{"compound": "gaseous GeCl3(O2CH)⁺", "system": "doublet, cation of: trichloro(formato)germane", "method": "ωB97X-D3(BJ)", "Hirshfeld charge on the Ge atom [e]": 0.56, "least positive Hirshfeld charge on one Cl atom [e]": 0.02, "most positive Hirshfeld charge on one Cl atom [e]": 0.12, "Hirshfeld charge on the formato ligand [e]": 0.28, "Hirshfeld spin population on the Ge atom": 0.01, "lowest Hirshfeld spin population on one Cl atom": 0.00}
{"compound": "gaseous GeH3Br⁺", "system": "doublet, cation of: bromogermane", "method": "ωB97X-D3(BJ)", "Hirshfeld charge on the Ge atom [e]": 0.50, "Hirshfeld charge on each H atom [e]": 0.02, "Hirshfeld charge on the Br atom [e]": 0.45, "Hirshfeld spin population on the Ge atom": 0.02, "Hirshfeld spin population on each H atom": 0.03, "Hirshfeld spin population on the Br atom": 0.94}
{"compound": "gaseous GeFCl", "system": "name: chlorofluorogermylene", "method": "ωB97X-D3(BJ)", "Hirshfeld charge on the Ge atom [e]": 0.45, "Hirshfeld charge on the F atom [e]": -0.25, "Hirshfeld charge on the Cl atom [e]": -0.19}
{"compound": "gaseous Ge(SH)3⁺", "system": "singlet, cation of: tris(sulfanyl)germanium", "method": "ωB97X-D3(BJ)", "Hirshfeld charge on the Ge atom [e]": 0.48, "Hirshfeld charge on each sulfanyl ligand [e]": 0.17}
{"compound": "gaseous GeF(NH2)2⁺", "system": "singlet, cation of: diamidofluorogermanium", "method": "ωB97X-D3(BJ)", "Hirshfeld charge on the Ge atom [e]": 0.87, "Hirshfeld charge on the F atom [e]": -0.14, "Hirshfeld charge on each amido ligand [e]": 0.14}
{"compound": "gaseous GeO(OH)⁻", "system": "singlet, anion of: hydroxooxogermanium", "method": "ωB97X-D3(BJ)", "Hirshfeld charge on the Ge atom [e]": -0.01, "Hirshfeld charge on the lone O on the central Ge [e]": -0.64, "Hirshfeld charge on the hydroxo ligand [e]": -0.35}